Within r²SCAN, interstitial chlorine (Clᵢ) diffusion in rutile SnO₂ (P4₂/mnm) (path: the lowest for long-range travel along one line, charge +1) (remark: not checked against measurements) is found to have a migration barrier of 0.58 eV. Within HSE06-D3(BJ)//r2SCAN+rVV10 with a CCSD(T) cluster correction, the reaction H2S(g) → SH* + H* (dissociative adsorption) at the two atoms of one dimer (bare Si and bare Si) on otherwise Cl-covered Si(001)-2×1 (2.36 nm² cell) (remark: not checked against measurements) is found to have an adsorption energy before reaction (negative if bound) of -1.13 eV and a reaction energy (from the separated reactants to the product) of -2.77 eV.